With r²SCAN, we obtain for Cu at the (11-24)[1-100] symmetric tilt grain boundary in hcp Ru (one solute atom per 0.65 nm²) (remark: not checked against measurements; the host has moments that may be an artifact) a surface segregation energy from a substitutional site in bulk Ru, solute at its most stable site on either fracture surface (negative if bound) of -1.51 eV.